Simulation summary

Within r²SCAN+D3(BJ), Ga4TeS3 (space group P3m1) (-2.25% biaxial strain in the (0001) plane, other dimensions held) (remark: doubtful) is found to have a lowest optical phonon at the zone centre (negative if imaginary) of 22.38 cm⁻¹.